At the r2SCAN+rVV10 shifted to the HSE06 gap level, LiScGeS$_{3}$ (space group P2$_{1}$/m) shows a refractive index at 589 nm in a direction 33° from the a axis of 2.73, a RI at 589 nm (along b) of 3.14 and a refractive index at 589 nm at 22° to the c axis of 3.17.
At the r2SCAN+rVV10 shifted to the HSE06 gap level, C$_{14}$H$_{11}$BrN$_{2}$O$_{4}$ (space group P$\bar{1}$) shows a principal refractive index at 589 nm (32° from b) of 1.55, a refractive index at 589 nm at 26° to the c axis of 2.15 and a refractive index at 589 nm in a direction 33° from the a axis of 2.32.
At the r2SCAN+rVV10 shifted to the HSE06 gap level, C6H10EuN3O11P2 (space group C2/c) shows a principal refractive index at 589 nm (8° from b) of 1.61, a refractive index at 589 nm at 15° to the c axis of 1.62 and a refractive index at 589 nm in a direction 33° from the a axis of 1.70.
At the r2SCAN shifted to the HSE06 gap level, scheelite-type RbReO$_{4}$ shows an index of refraction at 589 nm for light polarized perpendicular to the c-axis of 1.83 and a refractive index n in the crystallographic c direction at λ = 589 nm of 1.82.
According to r2SCAN+U+rVV10 shifted to the HSE06 gap, KMnRhCl$_{6}$ (space group P312) has an index of refraction at 589 nm for light polarized perpendicular to the c-axis of 1.92 and a refractive index n in the crystallographic c direction at λ = 589 nm of 1.86.
At the r2SCAN+rVV10 shifted to the HSE06 gap level, C$_{11}$H$_{16}$Cu$_{3}$N$_{6}$OS$_{3}$ (space group P$\bar{1}$) shows a refractive index at 589 nm in a direction 12° from the a axis of 1.76, a principal refractive index at 589 nm (36° from b) of 2.06 and a refractive index at 589 nm for light polarized nearly perpendicular to the ab plane of 2.20.
According to r2SCAN shifted to the HSE06 gap, PdPtSbO$_{6}$ (space group C2/c) has a RI at 589 nm (along b) of 2.85, a refractive index at 589 nm at 6° to the c axis of 3.59 and a n (λ = 589 nm, E nearly ⊥ bc) of 3.66.
At the r2SCAN shifted to the HSE06 gap level, ScIn$_{2}$CrS$_{6}$ (space group R3) shows an index of refraction at 589 nm for light polarized perpendicular to the c-axis of 3.16 and a refractive index n in the crystallographic c direction at λ = 589 nm of 3.18.
At the r2SCAN+rVV10 shifted to the HSE06 gap level, CaV$_{2}$O$_{2}$F$_{8}$ (space group C2/m) shows a refractive index at 589 nm normal to the bc plane of 1.61, a RI at 589 nm (along b) of 1.63 and a refractive index n in the crystallographic c direction at λ = 589 nm of 1.83.
According to r2SCAN shifted to the HSE06 gap, Ba2LuBiO6 (space group R-3) has an index of refraction at 589 nm for light polarized perpendicular to the c-axis of 2.14 and a refractive index n in the crystallographic c direction at λ = 589 nm of 2.13.
At the r2SCAN+rVV10 shifted to the HSE06 gap level, C$_{10}$H$_{20}$F$_{2}$N$_{2}$O$_{2}$Si$_{2}$ (space group P2$_{1}$/c) shows a RI at 589 nm (along b) of 1.56, a refractive index at 589 nm at 11° to the c axis of 1.59 and a refractive index at 589 nm in a direction 13° from the a axis of 1.66.
According to r2SCAN+rVV10 shifted to the HSE06 gap, CsRbGeI$_{4}$ (space group I4mm) has an index of refraction at 589 nm for light polarized perpendicular to the c-axis of 2.99 and a refractive index n in the crystallographic c direction at λ = 589 nm of 2.28.
According to r2SCAN+U shifted to the HSE06 gap, MgMn$_{3}$TiO$_{8}$ (space group C2/m) has a RI (λ = 589 nm, ⊥ ab plane) of 2.09, an index of refraction along a at a wavelength of 589 nm of 2.33 and a RI at 589 nm (along b) of 2.38.
According to r2SCAN shifted to the HSE06 gap, NaErW2O8 (space group I-4) has an index of refraction at 589 nm for light polarized perpendicular to the c-axis of 2.08 and a refractive index n in the crystallographic c direction at λ = 589 nm of 2.02.
At the r2SCAN+rVV10 shifted to the HSE06 gap level, Ba$_{4}$SbAsBr$_{2}$ (space group P2/m) shows a RI at 589 nm (along b) of 2.73, a refractive index at 589 nm at 16° to the c axis of 2.82 and a refractive index at 589 nm in a direction 36° from the a axis of 2.81.
According to r2SCAN shifted to the HSE06 gap, SrAg$_{2}$SiSe$_{2}$S$_{2}$ (space group C2) has a refractive index at 589 nm normal to the bc plane of 2.51, a RI at 589 nm (along b) of 2.69 and a refractive index n in the crystallographic c direction at λ = 589 nm of 2.73.
At the r2SCAN shifted to the HSE06 gap level, RbNiRhS3 (space group P21/m) shows a refractive index at 589 nm in a direction 18° from the a axis of 2.63, a RI at 589 nm (along b) of 3.99 and a refractive index at 589 nm at 44° to the c axis of 4.37.
According to r2SCAN+rVV10 shifted to the HSE06 gap, CsDy(C$_{2}$O$_{4}$)(SO$_{4}$)·H$_{2}$O (space group P2$_{1}$/c) has a refractive index at 589 nm at 34° to the c axis of 1.58, a RI at 589 nm (along b) of 1.62 and a refractive index at 589 nm in a direction 51° from the a axis of 1.69.
At the r2SCAN+rVV10 shifted to the HSE06 gap level, C$_{12}$H$_{6}$N$_{2}$O$_{4}$Pb (space group Pmn2$_{1}$) shows an index of refraction along a at a wavelength of 589 nm of 2.38, a RI at 589 nm (along b) of 1.76 and a refractive index n in the crystallographic c direction at λ = 589 nm of 1.98.
At the r2SCAN+rVV10 shifted to the HSE06 gap level, Na2Pb3PaSe6 (space group C2/m) shows a RI at 589 nm (along b) of 2.78, a refractive index at 589 nm in a direction 3° from the a axis of 2.78 and a refractive index at 589 nm for light polarized nearly perpendicular to the ab plane of 2.92.
At the r2SCAN+rVV10 shifted to the HSE06 gap level, Ba$_{2}$MgZrSe$_{5}$ (space group Cmc2$_{1}$) shows an index of refraction along a at a wavelength of 589 nm of 2.95, a RI at 589 nm (along b) of 2.94 and a refractive index n in the crystallographic c direction at λ = 589 nm of 2.70.
At the r2SCAN shifted to the HSE06 gap level, Ba3Br2F4 (space group I4/mmm) shows an index of refraction at 589 nm for light polarized perpendicular to the c-axis of 1.72 and a refractive index n in the crystallographic c direction at λ = 589 nm of 1.70.
At the r2SCAN shifted to the HSE06 gap with spin–orbit coupling level, β-CsPbBr$_{3}$ shows an index of refraction at 589 nm for light polarized perpendicular to the c-axis of 2.33 and a refractive index n in the crystallographic c direction at λ = 589 nm of 2.48.
At the r2SCAN shifted to the HSE06 gap level, DyPS4 (space group I41/acd, #142) shows an index of refraction at 589 nm for light polarized perpendicular to the c-axis of 2.45 and a refractive index n in the crystallographic c direction at λ = 589 nm of 2.51.